Simulation summary

When an O atom (bonded to 2 In and 1 Ga; 3.09 Å from the defect) at an O vacancy holding one H (charge -1; as H on metal; the missing O was bonded to 2 In and 1 Ga; nearest metals In at 1.8 Å, In at 1.8 Å, Ga at 2.1 Å, In at 3.1 Å and Ga at 3.2 Å) in a-In–Ga–Zn–O with cation ratio In:Ga:Zn = 4:2:3 is calculated with r²SCAN (remark: not checked against measurements; a learned potential made the glass; it may ionize in a larger cell; metals trap two of the electrons, and in HSE06 such forms are almost never as stable as charge +1; without the cell's charged background, about 0.2 eV higher per unit of positive charge; with the core hole its sign may differ), the O 1s XPS binding energy shift (initial-state approximation) referenced to the mean of all O sites in the defect-free film is 0.24 eV and the initial-state O 1s core-level shift (CLS) from the same atom's binding energy in the pristine structure is 0.18 eV.

We ran r²SCAN on an O atom (bonded to 1 In and 3 Zn; 2.83 Å from the defect) at interstitial H (charge -1; as H on metal; nearest metals Zn at 1.7 Å, Zn at 1.7 Å, Zn at 2.9 Å, Zn at 3.1 Å and Zn at 3.2 Å) in amorphous ternary oxide containing indium and zinc in a mole ratio of 1 to 5 (remark: not checked against measurements; a learned potential made the glass; usually not the lowest form at this charge; without the cell's charged background, about 0.2 eV higher per unit of positive charge; with the core hole its sign may differ) and found that its O 1s XPS binding energy shift (initial-state approximation) referenced to the mean of all O sites in the defect-free film is -0.20 eV and its initial-state O 1s core-level shift (CLS) from the same atom's binding energy in the pristine structure is -0.09 eV.

We ran r²SCAN on an O atom (bonded to 4 In; 2.85 Å from the defect) at interstitial H (charge -1; as H on metal; nearest metals In at 1.8 Å, In at 2.6 Å, In at 2.9 Å, In at 3.0 Å and In at 3.1 Å) in a-In–Ga–Zn–O with cation ratio In:Ga:Zn = 10:1:1 (remark: not checked against measurements; a learned potential made the glass; the structure isn't a minimum in HSE06; usually not the lowest form at this charge; without the cell's charged background, about 0.2 eV higher per unit of positive charge; with the core hole its sign may differ) and found that its O 1s XPS binding energy shift (initial-state approximation) referenced to the mean of all O sites in the defect-free film is -0.22 eV and its initial-state O 1s core-level shift (CLS) from the same atom's binding energy in the pristine structure is -0.35 eV.

We ran r²SCAN on an O atom (bonded to 1 In and 3 Zn; 3.35 Å from the defect) (the higher in shift of 2 such) at an O vacancy holding one H (charge -1; as H on metal; the missing O was bonded to 1 In and 3 Zn; nearest metals Zn at 1.5 Å, Zn at 1.9 Å, In at 2.2 Å, Zn at 2.7 Å and Zn at 2.9 Å) in amorphous ternary oxide containing indium and zinc in a mole ratio of 1 to 3 (remark: not checked against measurements; a learned potential made the glass; it may ionize in a larger cell; metals trap two of the electrons, and in HSE06 such forms are almost never as stable as charge +1; without the cell's charged background, about 0.2 eV higher per unit of positive charge; with the core hole its sign may differ) and found that its O 1s XPS binding energy shift (initial-state approximation) referenced to the mean of all O sites in the defect-free film is 0.16 eV and its initial-state O 1s core-level shift (CLS) from the same atom's binding energy in the pristine structure is -0.05 eV.

We ran r²SCAN on an O atom (bonded to 2 In and 2 Zn; 3.50 Å from the defect) at an O vacancy holding two H (charge 0; as two H on metals; the missing O was bonded to 1 In and 3 Zn; nearest metals Zn at 1.8 Å, In at 1.8 Å, Zn at 2.2 Å, Zn at 2.7 Å and In at 3.2 Å) in amorphous In-Zn oxide (In:Zn = 1:2) (remark: not checked against measurements; a learned potential made the glass; with the core hole its sign may differ) and found that its O 1s XPS binding energy shift (initial-state approximation) referenced to the mean of all O sites in the defect-free film is 0.44 eV and its initial-state O 1s core-level shift (CLS) from the same atom's binding energy in the pristine structure is 0.07 eV.

When an O atom (bonded to 1 Ga and 3 Zn; 2.73 Å from the defect) at an O vacancy holding two H (charge 0; as two H on metals; the missing O was bonded to 1 Ga and 3 Zn; nearest metals Zn at 2.0 Å, Ga at 2.2 Å, Zn at 2.3 Å, Zn at 2.3 Å and Ga at 3.3 Å) in amorphous Ga-Zn oxide (Ga:Zn = 1:2) is calculated with r²SCAN (remark: not checked against measurements; a learned potential made the glass; with the core hole its sign may differ), the O 1s XPS binding energy shift (initial-state approximation) referenced to the mean of all O sites in the defect-free film is 0.22 eV and the initial-state O 1s core-level shift (CLS) from the same atom's binding energy in the pristine structure is 0.04 eV.

When an O atom (bonded to 3 In and 1 Ga; 3.15 Å from the defect) at interstitial H (charge -1; as H on metal; nearest metals In at 1.7 Å, Ga at 2.4 Å, Ga at 2.9 Å, In at 2.9 Å and In at 3.2 Å) in a-In–Ga–Zn–O with cation ratio In:Ga:Zn = 3:1:1 is calculated with r²SCAN (remark: not checked against measurements; a learned potential made the glass; usually not the lowest form at this charge; without the cell's charged background, about 0.2 eV higher per unit of positive charge; with the core hole its sign may differ), the O 1s XPS binding energy shift (initial-state approximation) referenced to the mean of all O sites in the defect-free film is 0.15 eV and the initial-state O 1s core-level shift (CLS) from the same atom's binding energy in the pristine structure is -0.13 eV.

When an O atom (bonded to 2 Ga and 1 Zn; 2.85 Å from the defect) at an O vacancy (charge 0; the missing O was bonded to 1 Ga and 2 Zn; nearest metals Ga at 1.4 Å, Zn at 1.5 Å, Zn at 1.8 Å, Ga at 3.3 Å and Ga at 3.4 Å) in amorphous ternary oxide containing gallium and zinc in a mole ratio of 1 to 1 is calculated with r²SCAN (remark: not checked against measurements; a learned potential made the glass; with the core hole its sign may differ), the O 1s XPS binding energy shift (initial-state approximation) referenced to the mean of all O sites in the defect-free film is -0.18 eV and the initial-state O 1s core-level shift (CLS) from the same atom's binding energy in the pristine structure is 0.11 eV.

We ran r²SCAN on an O atom (bonded to 3 Ga; 3.34 Å from the defect) at interstitial H (charge +1; as a hydroxyl; nearest metals Ga at 2.3 Å, Ga at 2.4 Å, Ga at 2.7 Å, Ga at 2.7 Å and Ga at 3.0 Å) in am-Ga2O3 (remark: not checked against measurements; a learned potential made the glass; without the cell's charged background, about 0.2 eV higher per unit of positive charge; with the core hole its sign may differ) and found that its O 1s XPS binding energy shift (initial-state approximation) referenced to the mean of all O sites in the defect-free film is -0.17 eV and its initial-state O 1s core-level shift (CLS) from the same atom's binding energy in the pristine structure is 0.10 eV.

When an O atom (bonded to 1 Ga and 2 Zn; 3.58 Å from the defect) at interstitial H (charge -1; as H on metal; nearest metals Zn at 1.5 Å, Zn at 1.8 Å, Zn at 1.9 Å, Zn at 2.9 Å and Zn at 3.4 Å) in a-In–Ga–Zn–O with cation ratio In:Ga:Zn = 2:1:3 is calculated with r²SCAN (remark: not checked against measurements; a learned potential made the glass; usually not the lowest form at this charge; includes a lasting rearrangement of the glass; without the cell's charged background, about 0.2 eV higher per unit of positive charge; with the core hole its sign may differ), the O 1s XPS binding energy shift (initial-state approximation) referenced to the mean of all O sites in the defect-free film is -0.11 eV and the initial-state O 1s core-level shift (CLS) from the same atom's binding energy in the pristine structure is 0.04 eV.

When an O atom (bonded to 2 In and 2 Zn; 2.68 Å from the defect) at interstitial H (charge -1; as a hydroxyl; nearest metals In at 2.5 Å, In at 2.5 Å, Zn at 2.5 Å, In at 2.6 Å and In at 2.7 Å) in amorphous In-Ga-Zn oxide (In:Ga:Zn = 5:1:3) is calculated with r²SCAN (remark: not checked against measurements; a learned potential made the glass; it may ionize in a larger cell; metals trap two of the electrons, and in HSE06 such forms are almost never as stable as charge +1; includes a lasting rearrangement of the glass; without the cell's charged background, about 0.2 eV higher per unit of positive charge; with the core hole its sign may differ), the O 1s XPS binding energy shift (initial-state approximation) referenced to the mean of all O sites in the defect-free film is 0.00 eV and the initial-state O 1s core-level shift (CLS) from the same atom's binding energy in the pristine structure is -0.42 eV.

We ran r²SCAN on an O atom (bonded to 2 In and 1 Ga; 3.38 Å from the defect) at an O vacancy holding two H (charge +2; as one H on metal and a hydroxyl; the missing O was bonded to 2 In and 1 Ga; nearest metals Ga at 1.9 Å, In at 2.3 Å, In at 2.4 Å, In at 3.4 Å and Ga at 3.5 Å) in amorphous In-Ga oxide (In:Ga = 1:2) (remark: not checked against measurements; a learned potential made the glass; includes a lasting rearrangement of the glass; without the cell's charged background, about 0.2 eV higher per unit of positive charge; with the core hole its sign may differ) and found that its O 1s XPS binding energy shift (initial-state approximation) referenced to the mean of all O sites in the defect-free film is 0.48 eV and its initial-state O 1s core-level shift (CLS) from the same atom's binding energy in the pristine structure is 0.81 eV.

We ran r²SCAN on an O atom (bonded to 3 In and 1 Zn; 3.23 Å from the defect) at an O vacancy holding one H (charge -1; as H on metal; the missing O was bonded to 3 In; nearest metals In at 2.0 Å, In at 2.1 Å, In at 2.3 Å, In at 3.1 Å and In at 3.3 Å) in a-In–Ga–Zn–O with cation ratio In:Ga:Zn = 4:1:1 (remark: not checked against measurements; a learned potential made the glass; metals trap two of the electrons, and in HSE06 such forms are almost never as stable as charge +1; includes a lasting rearrangement of the glass; without the cell's charged background, about 0.2 eV higher per unit of positive charge; with the core hole its sign may differ) and found that its O 1s XPS binding energy shift (initial-state approximation) referenced to the mean of all O sites in the defect-free film is 0.29 eV and its initial-state O 1s core-level shift (CLS) from the same atom's binding energy in the pristine structure is 0.00 eV.

We ran r²SCAN on an O atom (bonded to 2 In and 1 Ga; 3.20 Å from the defect) at interstitial H (charge -1; as H on metal; nearest metals In at 1.9 Å, In at 2.0 Å, In at 2.3 Å, Ga at 3.2 Å and In at 3.3 Å) in amorphous ternary oxide containing indium and gallium in a mole ratio of 2 to 1 (remark: not checked against measurements; a learned potential made the glass; usually not the lowest form at this charge; without the cell's charged background, about 0.2 eV higher per unit of positive charge; with the core hole its sign may differ) and found that its O 1s XPS binding energy shift (initial-state approximation) referenced to the mean of all O sites in the defect-free film is -0.30 eV and its initial-state O 1s core-level shift (CLS) from the same atom's binding energy in the pristine structure is -0.10 eV.

We ran r²SCAN on an O atom (bonded to 4 Ga; 2.86 Å from the defect) at an O vacancy holding one H (charge -1; as H on metal; the missing O was bonded to 2 Ga and 1 Zn; nearest metals Ga at 1.8 Å, Ga at 1.9 Å, Ga at 3.1 Å, Ga at 3.1 Å and Zn at 3.3 Å) in amorphous Ga-Zn oxide (Ga:Zn = 2:1) (remark: not checked against measurements; a learned potential made the glass; metals trap two of the electrons; without the cell's charged background, about 0.2 eV higher per unit of positive charge; with the core hole its sign may differ) and found that its O 1s XPS binding energy shift (initial-state approximation) referenced to the mean of all O sites in the defect-free film is 0.50 eV and its initial-state O 1s core-level shift (CLS) from the same atom's binding energy in the pristine structure is 0.28 eV.

When an O atom (bonded to 2 In and 2 Ga; 3.23 Å from the defect) at an O vacancy with one H 2.9 Å away (charge -1; as H on metal; the missing O was bonded to 1 In, 1 Ga and 2 Zn; the metals nearest to the vacant site are Ga at 1.7 Å, In at 1.9 Å, Zn at 2.2 Å, Zn at 2.3 Å and In at 3.6 Å) in amorphous In-Ga-Zn oxide (In:Ga:Zn = 3:2:1) is calculated with r²SCAN (remark: not checked against measurements; a learned potential made the glass; it may ionize in a larger cell; metals trap two of the electrons, and in HSE06 such forms are almost never as stable as charge +1; without the cell's charged background, about 0.2 eV higher per unit of positive charge; with the core hole its sign may differ), the O 1s XPS binding energy shift (initial-state approximation) referenced to the mean of all O sites in the defect-free film is 1.12 eV and the initial-state O 1s core-level shift (CLS) from the same atom's binding energy in the pristine structure is -0.23 eV.